Calculated properties

Q: What does r2SCAN give for Ge₃Te₂O₁₂(101̄1) (space group R3̄, No. 148)?
A: The IP is 8.91 eV.

Q: What does r2SCAN+rVV10 give for Ga₄La₃Na (space group Pmmn, No. 59)?
A: The modulus of elasticity in shear is 25 GPa and the Young's modulus is 60 GPa.